DFT results

Ta at the Σ7 STGB (boundary plane (21-30), tilt axis [0001]) in hcp Ru, substituting for Ru, 3.28 solute atoms per nm² by r²SCAN + Landauer transport (remark: this method missed its lab check on pure metals' clean boundaries; may not be converged) → added area-specific resistance vs. the undoped boundary 0.094 fΩ m², resistance-area product 0.670 fΩ m², mean electron reflection probability 49.5 %, Landauer conductance divided by cross-sectional area 0.7391 ×10¹⁵ S/m²
CuAl2 (I4/mcm), Ti-C pair (Ti on Al's site and interstitial C), θ phase structure, 96-site supercell, 2.01 Å apart, sharing 2 host neighbours, C beside 2 Al and 2 Cu by RPBE on rescaled r²SCAN geometries (remark: not checked against measurements; the interaction reaches far, so further shells and periodic images may matter) → binding energy (positive for attraction) 0.115 eV
amorphous In-Ga-Zn-O (In:Ga:Zn = 3:2:1), O atom (bonded to 1 In and 2 Ga; 2.78 Å from the defect) at interstitial H (charge -1; as H on metal; nearest metals Ga at 1.6 Å, In at 2.5 Å, In at 2.7 Å, Ga at 3.2 Å and Ga at 3.3 Å) by LAK on r²SCAN geometries (remark: such values missed their lab check; a learned potential made the glass; usually not the lowest form at this charge; includes a lasting rearrangement of the glass) → C_Q(¹⁷O) 4.67 MHz
F-43m GaAs with [Si_Ga] = 1.4×10²¹ cm⁻³ (6.25% of Ga sites), periodic array of neutral dopants, at the undoped r2SCAN lattice, no spin-orbit coupling by TASK on r²SCAN geometries (remark: not checked against measurements) → scattering potential of the dopant for conduction electrons (product of cell volume and r.m.s. matrix element, wave vector change 1.11 Å⁻¹, 0.41 eV from the band edge) 27 eV Å³
β-Si3N4(0001), surface coverage 6.0 NH2 nm⁻² and 6.0 NH nm⁻², reaction N-H* + SiH2(NHtBu)2 → N-SiH2(NHtBu)* + tBuNH2 (first ligand exchange), 1.50 nm² cell by transition-state theory on HSE06-D3(BJ)//r²SCAN+rVV10 (remark: r2SCAN+rVV10 missed its lab check on barriers) → log k (base 10, s⁻¹) referenced to the adsorbed state, T = 100 °C -5.4, log k (base 10, s⁻¹) referenced to the adsorbed state, T = 200 °C -1.6, log k (base 10, s⁻¹) referenced to the adsorbed state, T = 300 °C 0.8, log k (base 10, s⁻¹) referenced to the adsorbed state, T = 400 °C 2.5
titanium substituting for aluminum at the Σ9 (221)[1-10] symmetric tilt grain boundary in CsCl-type NiAl, most stable site, one solute atom per 0.74 nm² by r²SCAN → nearest Ni neighbor distance of the Ti solute 2.45 Å, nearest Al neighbor distance of the Ti solute 2.70 Å, net atomic charge of the Ti solute (Bader) 1.36 e, V_Vor(Ti solute) 13.3 Å^3
unimolecular decomposition of NbOF(g) to NbO(g) and F(g) by CCSD(T)//ωB97X-D3(BJ) (remark: not checked against measurements; some of this molecule's thresholds have a large triples correction) → bond strength (BDE, 0 K) 5.77 eV
HF* + O* -> OH* + F* step on the Rh(111) slab by rev-vdW-DF2 (remark: not checked against measurements) → energy change of the surface reaction, each species adsorbed on its own 0.08 eV
unsupported (010) nanosheet comprising 6 cationic layers of m-HfO2 (P21/c), with 2 × (O replaced by 2 F) on each face per 26 Å² cell by r²SCAN+rVV10 (remark: not checked against measurements) → mean cation Bader charge QB in cation layer 1 from the surface, averaged over the upper and lower faces 2.73 e, mean cation Bader charge QB in cation layer 2 from the surface, averaged over the upper and lower faces 2.65 e, mean cation Bader charge QB in cation layer 3 from the surface, averaged over the upper and lower faces 2.65 e
zirconium nitride (No. 225), freestanding 0.69-nm-thick (100)-oriented thin film, 3 atomic layers by RPBE on rescaled r²SCAN geometries → density of states at the Fermi level 0.361 states/(eV atom)
amorphous oxide of In and Zn in the atomic ratio 2:1, H atom (of a hydroxyl; nearest O at 0.968 and 2.18 Å; its O has Zn at 1.98 Å (which has 4 O), Zn at 2.15 Å (5 O), In at 2.30 Å (5 O)) at interstitial H (charge -1; as a hydroxyl; nearest metals Zn at 2.3 Å, Zn at 2.5 Å, In at 2.7 Å, In at 2.9 Å and In at 2.9 Å) by LAK on r²SCAN geometries (remark: such values missed their lab check, which had only other elements; a learned potential made the glass; it may ionize in a larger cell; metals trap two of the electrons, and in HSE06 such forms are almost never as stable as charge +1; includes a lasting rearrangement of the glass) → ²H quadrupole coupling constant C_Q 0.293 MHz, asymmetry parameter η of the electric field gradient tensor 0.01
shorted BaTiO3-based FeCAP (P4mm phase, (001) orientation) with Pt(001) electrodes, 21 cation planes thick, ending in TiO2, fcc Pt strained to fit the film, abrupt single-domain model, at the interface that the polarization points away from by r²SCAN+rVV10 (remark: not checked against measurements) → area-normalised count of contacts from film oxygen to electrode platinum 12.7 per nm², shortest distance from a film oxygen atom to an electrode platinum atom 2.11 Å, average O–Pt contact length (O in the film, Pt in the electrode) 2.11 Å, area-normalised count of contacts from film titanium to electrode platinum 25.4 per nm², shortest distance from a film titanium atom to an electrode platinum atom 2.91 Å, average Ti–Pt contact length (Ti in the film, Pt in the electrode) 2.91 Å